First-principles data

aqueous cleavage of the Si-As bond of SiH2(OH)-AsH2 (a cluster model of arsenic-doped silicon) by HF2⁻ with NH4⁺, microsolvated by 3 additional H2O, c(preassociated etchant) = 1 mol/L, associative path by LC-ωPBE-D3(BJ)/SMD//B3LYP-D4 (remark: this method missed its lab check; the change with temperature is unreliable) => log10 of the Eyring rate constant per bond (s⁻¹) at 80 °C and 1 M preassociated etchant 3.9
water attack on cluster-modeled HfO2 (HfF3-OHf(OH)3) with Hf-O bond rupture in aqueous solution, hydrolytic cleavage in neat water with 3 additional explicit waters by LC-ωPBE-D3(BJ)/SMD//B3LYP-D4 (remark: this method missed its lab check; the change with temperature is unreliable; the metal has fewer neighbors than in many solids, so may react far more easily than its film; the metal may hold too few waters; ωB97M-V's barriers on metals are below measured ones; forms with a further bridge, which can be much lower, were left out) => common logarithm of the transition-state theory (TST) rate per bond per second in pure water at 80 °C 3.1, common logarithm of the transition-state theory (TST) rate per bond per second in pure water at 160 °C 5.0
the aqueous cleavage of the Si-H bond of Si(SiH3)2(OH)-H (a cluster model of silicon) by water (helped by H3PO4), 3 further explicit waters, etchant at 1 mol/L, associative path by LC-ωPBE-D3(BJ)/SMD//B3LYP-D4 (remark: this method missed its lab check; the change with temperature is unreliable) => base-10 logarithm of the per-bond Eyring rate in s⁻¹ at 80 °C and an etchant concentration of 1 mol L⁻¹ -4.6, base-10 logarithm of the per-bond Eyring rate in s⁻¹ at 160 °C and an etchant concentration of 1 mol L⁻¹ -3.3
cleavage of the Si–Si bond in the Si cluster model SiH(SiH3)2-SiH3 by aqueous F⁻, 3 extra explicit H2O, [etchant] = 1 M, associative pathway by LC-ωPBE-D3(BJ)/SMD//B3LYP-D4 (remark: this method missed its lab check; the change with temperature is unreliable) => base-10 logarithm of the per-bond Eyring rate in s⁻¹ at 80 °C and an etchant concentration of 1 mol L⁻¹ -8.1
the aqueous cleavage of the Ge-O bond of Ge(OH)3-OGe(OH)3 (a cluster model of GeO2) by HF, 4 further explicit waters, etchant at 1 mol/L, associative path by PBE0-D3(BJ)/SMD//B3LYP-D4 (remark: this method missed its lab check; the change with temperature is unreliable) => base-10 logarithm of the per-bond Eyring rate in s⁻¹ at 80 °C and an etchant concentration of 1 mol L⁻¹ 5.5
breaking of the Si–O bond (Si(OH)2-O in ring Si(OH)2O(SiH2O)3, cluster model of SiO2) by H3PO4 and H3O⁺ in aqueous solution, microsolvated by 3 additional H2O, c(preassociated etchant) = 1 mol/L, associative path by LC-ωPBE-D3(BJ)/SMD//B3LYP-D4 (remark: this method missed its lab check; the change with temperature is unreliable) => log10 of the Eyring rate constant per bond (s⁻¹) at 80 °C and 1 M preassociated etchant 1.6, log10 of the Eyring rate constant per bond (s⁻¹) at 160 °C and 1 M preassociated etchant 1.5
aqueous cleavage of the Si-Si bond of SiHF-Si on an edge of a ten-atom cage cut from silicon and capped with H, as on a (100) face (a cluster model of silicon) by acid hydrolysis with H3O⁺, 3 extra explicit H2O, [etchant] = 1 M, associative pathway by r²SCAN-D4/SMD//B3LYP-D4 (remark: this method missed its lab check; the change with temperature is unreliable; probably too high, as the hydronium must stay beside the bond) => base-10 logarithm of the per-bond Eyring rate in s⁻¹ at 80 °C and an etchant concentration of 1 mol L⁻¹ -10.8, base-10 logarithm of the per-bond Eyring rate in s⁻¹ at 160 °C and an etchant concentration of 1 mol L⁻¹ -8.5
In–N bond cleavage in In(NH2)2(NH3)-NHIn(NH2)2(NH3) (a cluster model of InN) by HF in aqueous solution, with 3 extra explicit water molecules and 1 M etchant, route where the new group first attaches to the metal by r²SCAN-D4/SMD//B3LYP-D4 (remark: this method missed its lab check; the change with temperature is unreliable; the metal has fewer neighbors than in many solids, so may react far more easily than its film; the metal may hold too few waters; ωB97M-V's barriers on metals are below measured ones; forms with a further bridge, which can be much lower, were left out) => base-10 logarithm of the per-bond Eyring rate in s⁻¹ at 80 °C and an etchant concentration of 1 mol L⁻¹ 4.8
the aqueous oxidation of the Ge-Si bond of GeH(SiH3)2-SiH3 (a cluster model of SiGe) by peracetic acid, 3 further explicit waters, etchant at 1 mol/L, one-step oxidation by r²SCAN-D4/SMD//B3LYP-D4 (remark: this method missed its lab check; ωB97M-V's barriers for Ge and SiGe are far above those from measured etch rates) => base-10 logarithm of the per-bond Eyring rate in s⁻¹ at 25 °C and an etchant concentration of 1 mol L⁻¹ 1.1
silicon nitride wet-etch step in which H2O cleaves the Si-N bond of the model cluster Si(NH2)2(OH)-NHSiH3 in aqueous solution, pure water, 4 explicit water molecules added, via the associative pathway by PBE0-D3(BJ)/SMD//B3LYP-D4 (remark: this method missed its lab check; the change with temperature is unreliable; ωB97M-V's Si-N barriers are far below those from measured etch rates) => common logarithm of the transition-state theory (TST) rate per bond per second in pure water at 80 °C 3.2, common logarithm of the transition-state theory (TST) rate per bond per second in pure water at 160 °C 3.2
Nb–O bond cleavage in NbO(OH)2-ONbO(OH)2 (a cluster model of Nb2O5) by HF in aqueous solution, with 3 extra explicit water molecules and 1 M etchant, route where the new group first attaches to the metal by ωB97M-V/C-PCM//B3LYP-D4 (remark: this method missed its lab check; the change with temperature is unreliable; the metal has fewer neighbors than in many solids, so may react far more easily than its film; the metal may hold too few waters; ωB97M-V's barriers on metals are below measured ones; forms with a further bridge, which can be much lower, were left out) => base-10 logarithm of the per-bond Eyring rate in s⁻¹ at 80 °C and an etchant concentration of 1 mol L⁻¹ 6.5
breaking of the Ge–O bond of cluster Ge(GeH3)2(OH)–OGeH3 (model of the native oxide on germanium) by OH⁻ ions in water, 3 extra explicit H2O, [etchant] = 1 M, associative pathway by r²SCAN-D4/SMD//B3LYP-D4 (remark: this method missed its lab check; the change with temperature is unreliable) => base-10 logarithm of the per-bond Eyring rate in s⁻¹ at 80 °C and an etchant concentration of 1 mol L⁻¹ 6.2
reaction of aqueous HF2⁻ with Si(OSiH3)(SiH3)2-H (a cluster model of the native oxide on silicon) that breaks the Si-H bond, 3 extra explicit H2O, [etchant] = 1 M, associative pathway by LC-ωPBE-D3(BJ)/SMD//B3LYP-D4 (remark: this method missed its lab check; the change with temperature is unreliable) => base-10 logarithm of the per-bond Eyring rate in s⁻¹ at 80 °C and an etchant concentration of 1 mol L⁻¹ 0.7
aqueous cleavage of the Si-O bond of Si(C(CH3)3)(CH3)2-OSiH3 (a cluster model of a silylated oxide or low-k film) by HF with H3O⁺, 3 additional explicit water molecules, 1 M preassociated etchant, direct pathway without adduct formation by r²SCAN-D4/SMD//B3LYP-D4 (remark: this method missed its lab check; the change with temperature is unreliable) => log10 of the Eyring rate constant per bond (s⁻¹) at 80 °C and 1 M preassociated etchant -4.6
aqueous oxidation of the Si-P bond of SiH2(OH)-PH2 (a cluster model of phosphorus-doped silicon) by H2SO5, 3 extra explicit H2O, preassociated etchant at 1 mol/L, multistep oxidation by r²SCAN-D4/SMD//B3LYP-D4 (remark: this method missed its lab check; the change with temperature is unreliable; B3LYP-D4 and ωB97M-V disagree, so the saddle may be misplaced) => log10 of the Eyring rate constant per bond (s⁻¹) at 80 °C and 1 M preassociated etchant 5.3, log10 of the Eyring rate constant per bond (s⁻¹) at 130 °C and 1 M preassociated etchant 5.1
the aqueous cleavage of the Si-H bond of Si(SiH3)3-H (a cluster model of silicon) by F⁻, 4 further explicit waters, etchant at 1 mol/L, associative path by ωB97M-V/C-PCM//B3LYP-D4 (remark: this method missed its lab check; the change with temperature is unreliable) => base-10 logarithm of the per-bond Eyring rate in s⁻¹ at 80 °C and an etchant concentration of 1 mol L⁻¹ -7.5